Calculated properties

formula & case & functional & remark & net Rh GPC at 300 °C [atoms/nm²] & net Rh GPC at 400 °C [atoms/nm²] \\
\hline
thermal ALD of Rh on Rh(111) from RhF6, then SiH4 & doses: 10 Pa for 2 s then 100 Pa for 10 s, with 5 s purges & a mean-field microkinetic model on optB88-vdW//rev-vdW-DF2 (worse than guessing on published processes) & this model missed its lab check; some by-products' volatility is assumed; saturation is unsure, as dense layers rebuild the surface; self-limited growth & 8.4 & 8.6 \\